DFT results

We ran WC on a (100) slab of Al₂Ag₂Ba (P4/nmm, No. 129) (4.6 Å thick film) and found that its density of states within about 0.2 eV of the Fermi level is 0.563 states/eV per atom.
When the (010) surface of TiIr2 (Cmmm) (11.8 Å film) is calculated with LDA, the density of states within about 0.2 eV of the Fermi level is 0.793 states/eV per atom.
We ran PBEsol on a slab model of the (110) surface of CuFe₂Zr₃ (roughly 9 angstroms thick) and found that its density of states within about 0.2 eV of the Fermi level is 0.856 states/eV per atom.
We ran PBEsol on a (11-20) slab of corundum-type vanadium sesquioxide (R-3c, No. 167) (4.8 Å thick film) and found that its density of states within about 0.2 eV of the Fermi level is 0.554 states/eV per atom, its spin polarisation near the Fermi level is 56.69 % and its largest spin moment on one atom is 0.991 μB.
When a (100) slab of RhZnYGe₂ (I-4m2, No. 119) (8.0 Å thick film) is calculated with AM05, the density of states within about 0.2 eV of the Fermi level is 0.465 states/eV per atom.
When the (10-10) surface of C14 CeOs2 (P63/mmc) (4.6 Å film) is calculated with r2SCAN, the density of states within about 0.2 eV of the Fermi level is 2.349 states/eV per atom.
When the (110) surface of V2Ir3Al (P4/mmm) (7.9 Å film) is calculated with PBEsol, the density of states within about 0.2 eV of the Fermi level is 1.037 states/eV per atom.
When a (11-20) slab of In₂V₃HfC₂ (P3m1, No. 156) (7.6 Å thick film) is calculated with HSE06, the density of states within about 0.2 eV of the Fermi level is 0.341 states/eV per atom.
We ran r2SCAN on GaAgAu₂Ba (I-4m2, No. 119) and found that its density of states within about 0.2 eV of the Fermi level is 0.388 states/eV per atom.
When a (101) slab of Zn₄AgSr₅ (P4/mmm, No. 123) (3.7 Å thick film) is calculated with HSE06, the density of states within about 0.2 eV of the Fermi level is 0.712 states/eV per atom.
When the (100) surface of ScZr2Co (Pnma) (6.2 Å film) is calculated with LDA, the density of states within about 0.2 eV of the Fermi level is 1.451 states/eV per atom.
When a slab model of the (100) surface of IrLaMgGe₂ (thickness ~12 Å, Y replacing the outermost La atoms) is calculated with HISS, the density of states within about 0.2 eV of the Fermi level is 0.345 states/eV per atom.
When a (110) slab of AgY₅ (P4/mmm, No. 123) (10.0 Å thick film) is calculated with BLYP, the density of states within about 0.2 eV of the Fermi level is 1.590 states/eV per atom.
We ran HSE06 on a (100) slab of Ga₄CuRh₃ (I4/mmm, No. 139) (10.1 Å thick film) and found that its density of states within about 0.2 eV of the Fermi level is 0.371 states/eV per atom.
When Bi₂Sn₂Cu₃Au (P3m1, No. 156) is calculated with EV93, the density of states within about 0.2 eV of the Fermi level is 0.417 states/eV per atom.
When a (110) slab of GaAu₂Mn (Fm-3m, No. 225) (8.9 Å thick film) is calculated with WC, the density of states within about 0.2 eV of the Fermi level is 0.452 states/eV per atom, the spin polarisation near the Fermi level is -27.75 % and the largest spin moment on one atom is 4.343 μB.